Simulation summary

MgP4 [P-1] | HSE06 hybrid DFT | calculated widest band gap in the vicinity of the Fermi level 1.188 eV | calculated energy gap between occupied and unoccupied states 1.188 eV
SSeSi [#65], tellurium substitutional on selenium, 1 in every 16 substituted | HSE12s | calculated widest band gap in the vicinity of the Fermi level 2.963 eV | calculated energy gap between occupied and unoccupied states 2.963 eV
Cu2HgSSiTe3 [#8] | HSE06 hybrid DFT | calculated widest band gap in the vicinity of the Fermi level 0.897 eV | calculated energy gap between occupied and unoccupied states 0.897 eV
GeN2OSi [#7], selenium substitutional on oxygen (next to 1 Ge and 1 Si), 1 in every 8 substituted | vdW-DF-cx | calculated widest band gap in the vicinity of the Fermi level 2.418 eV | calculated energy gap between occupied and unoccupied states 2.418 eV
AsB4PSb2 [#160] | HSE06 hybrid DFT | calculated widest band gap in the vicinity of the Fermi level 1.149 eV | calculated energy gap between occupied and unoccupied states 1.149 eV
HgZn3Se4 [P3m1] | HSE06 hybrid DFT | calculated widest band gap in the vicinity of the Fermi level 1.204 eV | calculated energy gap between occupied and unoccupied states 1.204 eV
Mo4S7Te [Cm], neutral S vacancy (site 4 of 7), 24-atom cell | DD-PBE0 | calculated widest band gap in the vicinity of the Fermi level 0.471 eV | calculated energy gap between occupied and unoccupied states 0.471 eV
In2S2Se2Zn [#1], arsenic substitutional on sulfur (site 2 of 2), 1 in every 10 substituted | GW (G0W0@r²SCAN) | calculated widest band gap in the vicinity of the Fermi level 1.339 eV | calculated energy gap between occupied and unoccupied states 1.339 eV
Ag2CdSiS2Se2 [C2], Te substituting for Se, 1 in 8 | HSE06 hybrid DFT | calculated widest band gap in the vicinity of the Fermi level 1.540 eV | calculated energy gap between occupied and unoccupied states 1.540 eV
ferroelectric lithium niobate, gold substitutional on lithium, 1 in every 8 substituted | PBE0 | calculated widest band gap in the vicinity of the Fermi level 4.402 eV | calculated energy gap between occupied and unoccupied states 4.402 eV [observed: undoped LiNbO3 (R3c): band gap 4.0 eV (approximate value)]
1:2 ordered perovskite barium cobalt tantalate | HSE06 hybrid DFT | calculated widest band gap in the vicinity of the Fermi level 3.406 eV | calculated energy gap between occupied and unoccupied states 3.406 eV | maximum atom-resolved spin moment 2.730 μ_B
MnO6V2Zr [#146], neutral manganese antisite on the zirconium site, 40 atoms per supercell | evGW0@r²SCAN (remark: doubtful) | calculated widest band gap in the vicinity of the Fermi level 1.053 eV | calculated energy gap between occupied and unoccupied states 1.053 eV
filled skutterudite Fe4P12Th, neutral phosphorus antisite on the iron site, 34 atoms per supercell | DFT (PBEsol) | calculated widest band gap in the vicinity of the Fermi level 0.523 eV | calculated energy gap between occupied and unoccupied states 0.000 eV
AlGe2O7Y [#5], neutral interstitial oxygen, 33 atoms per supercell | LAK | calculated widest band gap in the vicinity of the Fermi level 3.852 eV | calculated energy gap between occupied and unoccupied states 3.852 eV
ordered Sn0.5Ge0.5S0.5Se1.5 [#156], neutral selenium vacancy defect (site 1 of 6), 36 atoms per supercell | HSE06+D3(BJ) | calculated widest band gap in the vicinity of the Fermi level 0.570 eV | calculated energy gap between occupied and unoccupied states 0.570 eV
PbSn2ZnS4 [P1], Cu substituting for Zn, 1 in 4 | HSE06 hybrid DFT | calculated widest band gap in the vicinity of the Fermi level 1.397 eV | calculated energy gap between occupied and unoccupied states 0.000 eV